According to derived from AMSET without the carriers' screening of phonons (r2SCAN's bands fitted to HSE06's, with spin-orbit coupling), and from the phonons' Boltzmann equation (r2SCAN), NbTaRaSe$_4$ [Pbcm, orthorhombic] has a peak p-type ZT at 600 K with the lattice thermal conductivity scaled from 300 K of 0.46.
According to derived from AMSET without the carriers' screening of phonons (r2SCAN's bands fitted to HSE06's, with spin-orbit coupling), and from the phonons' Boltzmann equation (r2SCAN), AgCu$_7$P$_{16}$ [P1, triclinic] (temperature: 300) has a peak p-type ZT at 600 K with the lattice thermal conductivity scaled from 300 K of 3.55.
At the derived from AMSET without the carriers' screening of phonons (r2SCAN's bands fitted to HSE06's, with spin-orbit coupling), and from the phonons' Boltzmann equation (r2SCAN) level, CuP$_2$ (copper diphosphide) [P2$_1$/c, monoclinic] (temperature: 300) shows a peak p-type ZT at 600 K with the lattice thermal conductivity scaled from 300 K of 2.73.
According to derived from AMSET without the carriers' screening of phonons (r2SCAN's bands fitted to HSE06's, with spin-orbit coupling), and from the phonons' Boltzmann equation (r2SCAN), ordered Mg$_{0.25}$Cd$_{0.5}$Zn$_{0.25}$Sb [Pc, monoclinic] (temperature: 300) has a peak p-type ZT at 600 K with the lattice thermal conductivity scaled from 300 K of 0.93.
At the derived from AMSET without the carriers' screening of phonons (r2SCAN's bands fitted to HSE06's, with spin-orbit coupling), and from the phonons' Boltzmann equation (r2SCAN+rVV10) level, HgCd2SeS2 [Cmc21] shows a peak p-type ZT at 600 K with the lattice thermal conductivity scaled from 300 K of 0.59.
At the derived from AMSET without the carriers' screening of phonons (r2SCAN's bands fitted to HSE06's, with spin-orbit coupling), and from the phonons' Boltzmann equation (r2SCAN+U) level, CsCuO2 [Cmcm] (temperature: 300) shows a peak p-type ZT at 600 K with the lattice thermal conductivity scaled from 300 K of 0.050.
At the derived from AMSET without the carriers' screening of phonons (r2SCAN's bands fitted to HSE06's, with spin-orbit coupling), and from the phonons' Boltzmann equation (r2SCAN+rVV10) level, HfCu$_2$Se$_3$ [C2/m, monoclinic] (temperature: 300) shows a peak p-type ZT at 600 K with the lattice thermal conductivity scaled from 300 K of 0.43.
According to derived from AMSET without the carriers' screening of phonons (r2SCAN's bands fitted to HSE06's, with spin-orbit coupling), and from the phonons' Boltzmann equation (r2SCAN+rVV10), ullmannite-type IrBiTe (temperature: 300) has a peak p-type ZT at 600 K with the lattice thermal conductivity scaled from 300 K of 0.45.
According to derived from AMSET without the carriers' screening of phonons (r2SCAN's bands fitted to HSE06's, with spin-orbit coupling), and from the phonons' Boltzmann equation (r2SCAN+rVV10), Hg2AsP3 [P21] (temperature: 600, bands: hse06, carriers: holes, doping: 19) has a peak p-type ZT at 600 K with the lattice thermal conductivity scaled from 300 K of 1.36.
At the derived from AMSET without the carriers' screening of phonons (r2SCAN's bands fitted to HSE06's, with spin-orbit coupling), and from the phonons' Boltzmann equation (r2SCAN+rVV10) level, AuS (gold monosulfide) [C2/m, monoclinic] (temperature: 300) shows a peak p-type ZT at 600 K with the lattice thermal conductivity scaled from 300 K of 0.27.
According to derived from AMSET without the carriers' screening of phonons (r2SCAN's bands fitted to HSE06's, with spin-orbit coupling), and from the phonons' Boltzmann equation (r2SCAN+rVV10), AlAgGeTe$_4$ [I$\bar{4}$, tetragonal] (temperature: 300) has a peak p-type ZT at 600 K with the lattice thermal conductivity scaled from 300 K of 0.35.
According to derived from AMSET without the carriers' screening of phonons (r2SCAN's bands fitted to HSE06's, with spin-orbit coupling), and from the phonons' Boltzmann equation (r2SCAN+U), CuCsO [Cmcm, orthorhombic] (temperature: 300) has a peak p-type ZT at 600 K with the lattice thermal conductivity scaled from 300 K of 0.36.